With r²SCAN, we obtain for the (100) face of tetragonal Dy2Pd2In [P4/mbm, no. 127] (top layer Pd, then Dy) an electron work function of 3.70 eV.
With r2SCAN with HSE06 band edges, we obtain for a Vac_Ta center in Dion–Jacobson CsBa2Ta3O10 (site 1d at 0.5 0.5 0.5, in the growth that favours it most) a defect formation enthalpy with the Fermi energy at midgap of 6.06 eV.
Calculations on a H_i center in triclinic NdMoO4Br [P-1, no. 2] with r2SCAN with HSE06 band edges yield an unpaired electron count at charge +1 of 0.00, an unpaired electron count at charge 0 of 1 and an unpaired electron count at charge -1 of 0.00.
With r²SCAN, we obtain for the (101) face of tetragonal Li2SnF6 [P42/mnm, no. 136] (top layer F, then Li) a surface energy σ of 0.34 J/m².
With HSE06, we obtain for the (100) face of orthorhombic Hf3O3N2 [Cmcm, no. 63] (top layer Hf3O3N2, then Hf3O3N2, from the bulk band edges) an ionization potential (IP) of 5.99 eV.
Calculations on hexagonal CrTe2 [P63mc, no. 186] with r2SCAN+rVV10 yield a net magnetisation M of the isolated layer of 2.5 μB per formula unit, a layer thickness z_max − z_min from atomic coordinates of 3.36 Å, a layer-to-layer distance in the crystal of 6.30 Å and a min. interlayer contact length of 3.86 Å.
Calculations on a Vac_Se center in orthorhombic Ge4Se9 [Pca21, no. 29] (site 4a at 0.15 0.3 0.09) with r2SCAN+rVV10 with HSE06 band edges (remark: further charges may be stable) yield an emission FWHM at 300 K for hole capture in charge state -1 of 0.41 eV.
Calculations on the (101) face of tetragonal Mn3Co4Al [I4/mmm, no. 139] (top layer Mn, then Co, Mn, Co and Mn) with r²SCAN yield an electron work function of 3.90 eV.